Simulation summary

## Y2Pd2In (Cmmm)
r²SCAN results
electric field gradient V_zz at In: -16.4 ×10²¹ V/m²
asymmetry parameter η of the In EFG tensor: 0.31
abs(C_Q) for In: 306 MHz
highest nuclear quadrupole resonance frequency of indium: 50.6 MHz

## TiAuZnAl (Pmmm)
r²SCAN results
electric field gradient V_zz at Ti: -0.57 ×10²¹ V/m²
asymmetry parameter η of the Ti EFG tensor: 0.28
abs(C_Q) for Ti: 3.40 MHz
highest nuclear quadrupole resonance frequency of titanium: 0.724 MHz
electric field gradient V_zz at Zn: 3.41 ×10²¹ V/m²
asymmetry parameter η of the Zn EFG tensor: 0.70

## MnTeSe4 (C2/m)
r²SCAN+rVV10 results
electric field gradient V_zz at Mn: 0.83 ×10²¹ V/m²
asymmetry parameter η of the Mn EFG tensor: 0.48
abs(C_Q) for Mn: 6.64 MHz
highest nuclear quadrupole resonance frequency of manganese: 1.91 MHz
electric field gradient V_zz at Te: 6.13 ×10²¹ V/m²
asymmetry parameter η of the Te EFG tensor: 0.25

## VNiPd (Imm2)
r²SCAN results
electric field gradient V_zz at V: -1.25 ×10²¹ V/m²
asymmetry parameter η of the V EFG tensor: 0.50
abs(C_Q) for V: 1.58 MHz
highest nuclear quadrupole resonance frequency of vanadium: 0.329 MHz
electric field gradient V_zz at Ni: 2.87 ×10²¹ V/m²
asymmetry parameter η of the Ni EFG tensor: 0.51

## TiNbAl (P6_3/mmc)
r²SCAN results
electric field gradient V_zz at Ti: 2.85 ×10²¹ V/m²
asymmetry parameter η of the Ti EFG tensor: 0.00
abs(C_Q) for Ti: 17.0 MHz
highest nuclear quadrupole resonance frequency of titanium: 3.65 MHz
electric field gradient V_zz at Nb: 3.35 ×10²¹ V/m²
asymmetry parameter η of the Nb EFG tensor: 0.00

## NaSn(C2O4)F·H2O (P-1)
r²SCAN+rVV10 results
electric field gradient V_zz at Na: 1.03 ×10²¹ V/m²
asymmetry parameter η of the Na EFG tensor: 0.25
abs(C_Q) for Na: 2.58 MHz
highest nuclear quadrupole resonance frequency of sodium: 1.30 MHz
electric field gradient V_zz at Sn: -25.8 ×10²¹ V/m²
asymmetry parameter η of the Sn EFG tensor: 0.18

## Rb2CuMnCl5 (Cmc2_1)
r²SCAN+U+rVV10 results
electric field gradient V_zz at Cu: 7.46 ×10²¹ V/m²
asymmetry parameter η of the Cu EFG tensor: 0.28
abs(C_Q) for Cu: 39.7 MHz
highest nuclear quadrupole resonance frequency of copper: 20.1 MHz
electric field gradient V_zz at Mn: -2.73 ×10²¹ V/m²
asymmetry parameter η of the Mn EFG tensor: 0.86

## MgRhGe4 (I4/mcm)
r²SCAN results
electric field gradient V_zz at Ge: -3.08 ×10²¹ V/m²
asymmetry parameter η of the Ge EFG tensor: 0.99
abs(C_Q) for Ge: 14.6 MHz
highest nuclear quadrupole resonance frequency of germanium: 2.22 MHz